First-principles data

wurtzite-type ZnO containing Sc at 8.33% of cation sites and charge-balancing cation vacancies at 4.17% of cation sites (stress-free, one quasi-random Zn42Sc4O48 cell) was studied in r²SCAN (remark: not checked against measurements), where its ε_11^S (static, ⊥ c) equals 8.58 and its static dielectric constant along c at fixed strain equals 13.86.
The yttrium-vacancy pair (Y_{La}–v_{O}) in A-lanthanum oxide (charge +1, spin 1/2, on the O site with 6 La at a mean 2.73 Å, about Cs symmetry, nucleus: La with 7 O at 2.35 to 2.75 Å, 3.82 Å from the atom with the most spin) was studied in HSE, where its net unpaired spin inside the atomic Voronoi polyhedron equals 0.001 electrons.
The etch step (*Ge)2GeBr2 + HBr(g) → (*Ge)GeBr3 + *GeH (HBr breaking the Ge-Ge back bond; once the site has reacted with 1 HBr) on Ge(100)-(2×1):Br with one Br per dimer atom (1.28 nm² cell) was studied in r2SCAN+rVV10 (remark: includes the strain of a crowded layer), where its change in outward dipole moment per cell from the initial surface to the transition state equals 0.12 e Å, its TS Hirshfeld charge (reacting Br atom) equals 0.07 e, its TS Hirshfeld charge (reacting H atom) equals 0.00 e and its shift in the cell's outward dipole moment in the adsorbed-product state, referenced to the surface before the step equals 0.03 e Å.
Within PBEsol on rescaled r2SCAN geometries, an isolated 1.78 nm thick (110) slab of zirconium nitride (space group Fm-3m) (11 atomic layers) (remark: not checked against measurements) is found to have an energy ΔE above the bulk crystalline phase (T = 0 K) of 0.245 eV per atom and a surface excess energy based on nominal area at 0 K of 2.95 J/m2.
Within LDA, 5-layer MoSe2 (AbA/CaC/BcB/CaC/AbA stacking) (sites lettered from the bottom, anions in capitals) (remark: not checked against measurements) is found to have a van der Waals gap between the facing atomic planes of layers 1 and 2 from the bottom of 3.040 Å, a van der Waals gap between the facing atomic planes of layers 2 and 3 from the bottom of 3.049 Å, a van der Waals gap between the facing atomic planes of layers 3 and 4 from the bottom of 3.049 Å and a van der Waals gap between the facing atomic planes of layers 4 and 5 from the bottom of 3.040 Å.
The band of the Si-Si stretch of SiH3 bonded to Si (mixed with the motion of the slab's own bonds; one mode per cell) at the reacting site after the step SiH3CH3(g) → SiH3* + CH3* (at the two atoms of one dimer (bare Si and bare Si)) on otherwise hydrogen-saturated 2×1 silicon (001) surface (2.4 nm² cell) was studied in rev-vdW-DF2 (remark: the product may have lower forms), where its average interatomic distance in the bonds that stretch equals 2.346 Å.
A Zn atom (with a share of the trapped electrons; neighbours O at 1.98, 1.98 and 2.28 Å; nearest metal Ga at 2.38 Å; 2.39 Å from the defect) at interstitial H (charge -1; as a hydroxyl; nearest metals Ga at 2.3 Å, Zn at 2.4 Å, Zn at 2.6 Å, Zn at 2.7 Å and Zn at 2.9 Å) in amorphous GaZnO_x (Ga/Zn = 1/1) was studied in r²SCAN (remark: such values missed their lab check; a learned potential made the glass; metals trap two of the electrons), where its zinc-67 quadrupolar coupling C_Q equals 27.2 MHz and its asymmetry η_Q of the quadrupole coupling tensor equals 0.63.
Mg on Ga's site next to Mn on Ga's site in wurtzite GaN (space group P63mc) (charge -1, spin 2, about Cs symmetry) was studied in HSE, where its total gallium spin population equals 0.10 electrons, its total magnesium spin population equals 0.00 electrons, its total manganese spin population equals 3.82 electrons and its total nitrogen spin population equals 0.08 electrons.
gaseous GeCl2(C2H4) (name: dichloro(ethylene)germanium) was studied in binary-encounter-Bethe (BEB) theory on Hartree-Fock orbitals with an ωB97M-V threshold (remark: this method missed its lab check), where its maximum of the total ionization cross section σ_ion(E) for electron collisions equals 14.7 Å².
The boron-fluorine pair (B_{Mg}–F_{O}) in rock salt magnesium oxide (charge -1, spin 1/2, about Cs symmetry, nucleus: O with 1 B at 1.41 Å and 5 Mg at 2.01 to 2.42 Å, 1.41 Å from the atom with the most spin) was studied in DD-PBE0 on HSE06 geometries, where its ¹⁷O isotropic hyperfine coupling constant equals -15.2 MHz, its A_dip(¹⁷O) (A∥ = A_iso + 2A_dip) equals -15.2 MHz, its ¹⁷O quadrupolar coupling constant C_Q equals 3.28 MHz and its net unpaired spin inside the atomic Voronoi polyhedron equals 0.084 electrons.
Within r2SCAN ΔSCF on r2SCAN+rVV10 geometries, a C atom (in C6H16O4V; bonded to 3 H and C; one of 4 alike) of the adsorbed product of the step O-VO(OiPr)2* + H2O → O-V(OH)2(OiPr)2* (earlier: VO(OiPr)3 binds at O-H and loses OiPr as iPrOH) on (101) surface of α-cristobalite SiO2 with a single-silanol density of 4.9 nm⁻² (coverage 0.61 per nm²) (remark: its lab check passed, but had no case like this; the product may have lower forms) is found to have a binding energy E_b of the carbon 1s level with respect to the vacuum level of the surface without adsorbates (calibrated to one measured line) of 290.14 eV.
the 180° domain wall parallel to (21-30) in CuBr (wurtzite, P6_3mc) (an IDB* with a kink every 2½ cells, whose step moves those kinks, at -3% biaxial strain across the polar axis) was studied in r2SCAN+rVV10 (remark: not checked against measurements; small changes of the gap are unreliable), where its calculated electronic band gap (of a single domain, on the supercell's k-mesh) equals 1.0 eV, its calculated electronic band gap (with the walls, on the supercell's k-mesh) equals 0.9 eV, its valence-band offset relative to a single domain equals -0.05 eV and its conduction band edge relative to a single domain's equals -0.06 eV.